{"formula": "MoRuIrO6", "sg": "P-3m1", "case": "P-3m1 order with 0% unlike pairs", "xc": "r2SCAN", "ΔEf [eV per atom]": -1.18}